Computed values

At the HSE12s level, neutral V$_\text{Si}$ (site 2 of 9) in ordered Sn$_{0.25}$Si$_{0.75}$ [Pm] (24-atom cell) shows an electronic density of states near the Fermi level (within about 0.4 eV) of 0.156 states/eV per atom. According to r2SCAN meta-GGA, a (100)-oriented La2 S2 Sc1 Te2 surface [I4/mmm] (9.5 Å film) has a ⟨d$_{NN}$⟩ of 2.755 Å, a distance between the top and bottom atomic planes of the slab of 7.804 Å and a min. internuclear distance of 2.396 Å. At the PBEsol+D3 level, neutral V$_\text{As}$ (site 5 of 7) in ordered InP$_{0.125}$As$_{0.875}$ [Pm] (32-atom cell, from the pure elements) (remark: doubtful: it includes the strain energy of another functional's geometry) shows a defect formation energy of 2.43 eV. At the HISS level, Cu2 Hg1 S2 Se2 Si1 [C2] shows a computed maximum gap around the Fermi energy of 1.645 eV and a computed gap between the highest occupied and lowest unoccupied levels of 1.645 eV.